Computed values

At the r²SCAN level, an AlTa4SiB4(010) slab [P2/c, monoclinic] shows a work function of 3.87 eV.

At the r²SCAN level, the (10-17) surface of Hf2Zr5B4N4 [R-3m] shows a work function of 3.26 eV.

At the r²SCAN level, the (01-12) surface of Ti2Ga2O [R-3m] shows a work function of 3.37 eV.

According to r²SCAN, a CrTi2C3(21-30) slab [P63/mmc, hexagonal] has a work function of 3.74 eV.

At the r²SCAN level, a Hf3C2(001) slab [Fddd, orthorhombic] shows a work function of 3.27 eV.

At the r²SCAN level, an Al3CuSr(110) slab [I4mm, tetragonal] shows a work function of 3.72 eV.

According to r²SCAN, a Sc3O4(001) slab [Cmcm, orthorhombic] has a work function of 3.72 eV.

At the r²SCAN level, an AlCo14(001) slab [P42/mnm, tetragonal] shows a work function of 4.44 eV.

According to r²SCAN, a B2 AlRh(211) slab [Pm-3m, cubic] has a work function of 4.64 eV.

At the r²SCAN level, the (103) surface of CaEu2Zn [P4/mmm] shows a work function of 2.75 eV.

At the r²SCAN level, a BeNi4Ta(116) slab [I4/mmm, tetragonal] (non-spin-polarized) shows a work function of 4.99 eV.

At the r2SCAN+rVV10 level, the (0001) surface of LiMgPtGa [P-3m1] shows a work function of 2.87 eV.